Calculated properties

IrO2 in P42/mnm, Ta migration by the vacancy mechanism, on Ir's site, paired with a vacancy of Ir by PBEsol on r2SCAN geometries (remark: not checked against measurements; a lower path may be missing; activation energies built on it missed their lab check) -> energy barrier for migration parallel to [001] 5.45 eV, upper bound on the migration barrier for three-dimensional diffusion 5.52 eV, peak energy of the highest impurity–vacancy exchange step, measured from the most strongly bound impurity–vacancy pair 3.41 eV
molybdenum monocarbide in P-6m2, migration of the sodium interstitial by optB86b-vdW on r2SCAN geometries (remark: not checked against measurements) -> migration barrier within the (001) plane 0.75 eV, activation energy for migration in three dimensions 1.42 eV, highest saddle-point energy along the Na diffusion path relative to bulk Na 11.12 eV